r2SCAN meta-GGA gives La₂Ni₂Zn (Immm) an average volume per atom of 20.3 Å^3/atom.
r2SCAN+rVV10 gives Ag₂ZnBr₂Cl₂ (C2) an average volume per atom of 25.9 Å^3/atom.
r2SCAN meta-GGA predicts that Fe₂Pt₅ (C2/c) has an average volume per atom of 14.7 Å^3/atom.
r2SCAN+U gives Mg₆ZnMnO₈ (P4/mmm) an average volume per atom of 9.6 Å^3/atom.